At the r2SCAN+rVV10//rev-vdW-DF2 level, the reaction Rh(C2H4)2(Cp)* → Rh(C2H4)(Cp)* + C2H4* on Rh(111) precovered with 1.3 (Cp) per nm² (1.57 nm² cell) (remark: the same calculation in rev-vdW-DF2 missed its lab check on clean surfaces' barriers; the slab's lower magnetic state isn't used) shows an ETS − EIS, with the adsorbed reactant as initial state of 1.19 eV and a transition-state destabilisation relative to the clean surface, both energies referenced to the gas (positive = less stable) of -0.06 eV. At the ωB97X-D3(BJ) level, the complex of SiHBr3 with AlH2Br formed when SiBr4 and AlH3 exchange ligands in the gas phase (singlet spin state) shows a relative entropy at 298 K and 1 bar (vs. separated reactants) of -120.3 J/(mol K), an additional inter-reactant Br–Al bond distance of 2.66 Å, a Mayer bond order of the extra bromine–aluminum bond connecting the two reactant fragments of 0.35 and a net Hirshfeld charge on the first reactant moiety of 0.04 e. According to rev-vdW-DF2, subsurface interstitial B under the Co/Si-terminated CoSi(100) surface (1.3 B atoms/nm², most stable site up to 2.15 Å deep) (remark: this method missed its lab check on pure metals; a host atom moved far off its site; metastable, as a structure with a displaced host atom lies lower; reference state: run without spin, though it may be magnetic) has an E − E(B on surface) of 0.40 eV. At the transition-state theory on r2SCAN+rVV10 level, one CO2 molecule in amorphous organosilicate dielectric (SiCOH) averaging 0.33 methyl groups per silicon atom (simulated as Si30C10O55H30) (remark: not checked against measurements; the glass is a bond-switching model; uncertain by an order of magnitude or more; a real film may be far more permeable; in some cells one of the path's saddles is unconfirmed, so the barrier may be too low) shows a base-10 logarithm of the dilute-gas permeability P in mol/(m s Pa) at 200 °C, median across 5 cells of -17.7 and a base-10 logarithm of the dilute-gas permeability P in mol/(m s Pa) at 400 °C, median across 5 cells of -16.8. At the r2SCAN + T-matrix and Boltzmann transport level, Sb on Ga's site in wurtzite GaN [P63mc] (charge +2, no free-carrier scattering, 1e20 defects/cm³) (remark: this method missed its lab check on dopants that give free carriers; the defect's scattering is probably a little low) shows an in-plane (⊥ c) lattice thermal conductivity at room temperature of 153 W m-1 K-1 and a lattice thermal conductivity along the c axis at room temperature of 146 W m-1 K-1. According to r2SCAN, an O atom (bonded to 2 In and 2 Ga; 2.95 Å from the defect) at an O vacancy (charge +2; the missing O was bonded to 2 In, 1 Ga and 1 Zn; nearest metals Ga at 2.2 Å, Zn at 2.4 Å, In at 2.4 Å, In at 3.0 Å and Zn at 3.4 Å) in amorphous InGaZnO4 (remark: not checked against measurements; a learned potential made the glass; without the cell's charged background, about 0.2 eV higher per unit of positive charge; with the core hole its sign may differ) has an initial-state O 1s core-level shift (CLS) from the mean O binding energy in the defect-free film of 0.02 eV and a ΔEB(O 1s, initial state) with respect to the same site in the defect-free cell of 0.01 eV. At the r2SCAN+rVV10 level, Bi adatom on a free-standing h-BN monolayer with a 21.8° 5-7 grain boundary with B-B bonds (adatom binding site reached from the lower side) (remark: this method missed its lab check) shows an atom height above the monolayer mid-plane of -3.09 Å. According to r2SCAN+rVV10 with PBEsol's Born charges and ε∞, a SrTiO3/CaTiO3 superlattice (perovskite structure, (111) orientation) (1 and 1 cation planes in turn, stress-free, space group Pmn21, pseudocubic axes a ≤ b ≤ c, single domain at 0 K and fixed strain) (remark: this method missed its lab check; functionals disagree over twofold along one direction; the cell is polar, so this may be a frozen ferroelectric's response; omits the quantum motion that keeps real SrTiO3 non-polar) has an avg. static dielectric constant κ of 376, a zero-frequency relative permittivity along the layer normal of 311, a static dielectric constant along a of 670, a total (electronic + ionic) dielectric constant along b of 229 and an εc(0) of 229. According to PBE0-D3(BJ)//ωB97X-D3(BJ), the gas-phase dissociation ZnH(vinyl) → Zn(vinyl) + H (remark: not checked against measurements) has a bond dissociation energy (BDE) at 0 K of 3.26 eV. According to RPBE//rev-vdW-DF2, Mo(C6H6)2 on O/Mo(110) at an O precoverage of 4.6 atoms/nm² (supercell area of 1.75 nm²) (remark: the same calculation in rev-vdW-DF2 missed its lab check on clean surfaces) has an E_ads (negative if bound) of 0.06 eV and a ΔΔE_ads vs. clean surface (positive = weaker binding) of 0.22 eV. According to r2SCAN+rVV10, the point defect W_{i} in alpha-tin monoxide [P4/nmm] has a Bader charge on W for defect charge state q = +1 of 1.76 e and a Bader charge on W for defect charge state q = 0 of 1.65 e. At the r2SCAN-D4//ωB97X-D3(BJ) level, the gas-phase dissociative electron attachment e⁻ + n-C4H10 → nPr + CH3⁻ (parent molecule: butane) (remark: not checked against measurements) shows a thermochemical threshold at 0 K of 3.51 eV. According to r2SCAN on r2SCAN+rVV10 geometries, a Zn atom (in C2H5Zn; bonded to C, and to 2 N of the surface) of the adsorbed product of the step N-H* + ZnEt2 → N-ZnEt* + C2H6 on NH2- and NH-covered beta-phase Si3N4(0001) (6.0 and 6.0 per nm², respectively) (adsorbate coverage of 0.67 per nm²) (remark: the product may have lower forms) has a Zn Bader charge (ground state) of 0.98 e, a Bader charge on core-ionised Zn, counting the hole's positive charge of 1.52 e and an extra electrons in the adsorbate's Bader volumes with the core hole relative to the ground state (overestimate of charge transfer) of 0.29. According to HSE06, SrBi3 [Pm-3m] (r2SCAN structure) (remark: without dispersion, so weakly bound layers or chains may lie too far apart) has a G/A (ballistic) across (001) of 0.568 ×10¹⁵ S/m², a G/A (ballistic) across (110) of 0.563 ×10¹⁵ S/m² and a G/A (ballistic) across (111) of 0.578 ×10¹⁵ S/m². At the RPBE level, off-center H on the Cu site in CuAl [C2/m] (Cu 2a site, β = 125°) (remark: not checked against measurements) shows a defect formation energy relative to the lowest-energy H site at the Cu-rich limit where a native defect becomes spontaneous of 0.59 eV, a defect formation energy relative to the lowest-energy H site at the Al-rich limit where a native defect becomes spontaneous of 0.40 eV and a formation energy relative to the most stable H site, at the midpoint of the chemical potential range of 0.40 eV. At the r2SCAN-D4//ωB97X-D3(BJ) level, the reactant complex of the gas-phase ligand exchange Pt(CH3)2(cod) + AlCl3 → Pt(CH3)(cod)Cl + Al(CH3)Cl2 (singlet; cod: 1,5-cyclooctadiene) (remark: not checked against measurements) shows an enthalpy relative to the separated reactants at 298 K of -94.5 kJ mol⁻¹.